| compound | system | functional | remark | activation energy of the defect's diffusivity (charge +1, 100 to 400 °C) [eV] |
|---|---|---|---|---|
| interstitial H in amorphous InGaZnO4 of low density (4.75 g/cm³) | 168-atom sample no. 4 | r2SCAN + transition-state theory | a learned potential made the glass; the activation energy is too high, to judge by measurements | 1.04 |